First-principles data

tetragonal VNbO4 (I-4m2), (100) surface plane, 7.7 Å film; LDA+U; highest spin moment of any atom: 1.816 Bohr magnetons